First-principles data

Formula	Symmetry	System	Method	Remark	Net spin on the atom (in its Voronoi cell) [electrons]
diamond cubic Si	Fd-3m	Te on Si's site, charge +1, spin 1/2, about Td symmetry, nucleus: Te with 4 Si at 2.64 to 2.65 Å, part of the defect, 2.64 Å from the atom with the most spin	PBEsol on HSE06 geometries	probably depends on the cell's size; sensitive to the k-mesh	0.025
4H-SiC	P63mc	titanium in an interstitial position, 4H polytype, charge +1, spin 3/2, about C3v symmetry, nucleus: Si with 4 C at 1.88 to 1.89 Å, 3.68 Å from the atom with the most spin, mean of 3 alike	PBEsol on HSE06 geometries	-	0.018
monoclinic HfO2	-	tungsten on the hafnium site, charge -2, spin 1, about C1 symmetry, nucleus: Hf with 7 O at 2.01 to 2.27 Å, 3.19 Å from the atom with the most spin	PBEsol on HSE06 geometries	this charge is never the stable one	0.005